DFT results

compound; case; theory; result
the third transition state in the aqueous cleavage of the Sn-O bond of SnF3-OSi(OH)3 (a cluster model of a silicate of Sn) by H3PO4; "3 further explicit waters, etchant at 1 mol/L, a path on which the metal first binds the new group; at this point: Sn-O breaks"; ωB97M-V/SMD//B3LYP-D4; "Sn–O(leaving group) Wiberg bond index 0.12; IAO partial charge of the central Sn 2.09 e; net atomic charge of the leaving O from IAO population analysis -0.87 e"
1st intermediate of Sn-O cleavage by aq. HF2⁻ (Sn(OH)F2-OSn(OH)3, cluster model for SnO2); "3 further explicit waters, etchant at 1 mol/L, a path on which the metal first binds the new group; at this point: with the bond whole and a new group other than water on the metal"; ωB97M-V/SMD//B3LYP-D4; "Sn–O(leaving group) Wiberg bond index 0.40; IAO partial charge of the central Sn 2.06 e; net atomic charge of the leaving O from IAO population analysis -0.86 e"
saddle point for breaking the Sn-O bond of the Sn(OH)2F-OSn(OH)3 cluster (SnO2 model) by the OH⁻ anion in water; "3 further explicit waters, etchant at 1 mol/L, hydrolysis; at this point: Sn-O breaks"; ωB97M-V/SMD//B3LYP-D4; Sn–O(leaving group) Wiberg bond index 0.05
the second intermediate in the aqueous cleavage of the Sn-O bond of Sn(OH)2F-OSn(OH)3 (a cluster model of SnO2) by HF2⁻; "3 further explicit waters, etchant at 1 mol/L, a path on which the metal first binds the new group; at this point: with the bond whole and a new group other than water on the metal"; ωB97M-V/SMD//B3LYP-D4; "Sn–O(leaving group) Wiberg bond index 0.40; IAO partial charge of the central Sn 2.06 e; net atomic charge of the leaving O from IAO population analysis -0.86 e"
the first transition state in the aqueous cleavage of the Sn-O bond of Sn(OH)3-OSn(OH)3 (a cluster model of SnO2) by HO2⁻ (keeping its O-O bond); "3 further explicit waters, etchant at 1 mol/L, a path on which the metal first binds the new group; at this point: Sn-O forms"; ωB97M-V/SMD//B3LYP-D4; WBI of the forming Sn–O bond 0.07